BaAuZnIn (R3m) by DFT-PBEsol (remark: without LO-TO splitting) -> highest-frequency Γ mode without LO–TO splitting 166 1/cm
Ca4Pd4ZnHg (C2/m) by DFT-PBEsol -> E_form -0.67 eV per atom
Al₂NP (R3m) by DFT-PBEsol -> E_form -0.70 eV per atom
GaHf₂Sb₃ (P4̄m2) by DFT-r2SCAN -> volume per atom 22.1 Å3/atom